Simulation summary

Q: What does HSEsol give for Ca3TaO6 (space group R-3)?
A: The density of states within about 0.4 eV of the Fermi level is 0.690 states/eV per atom.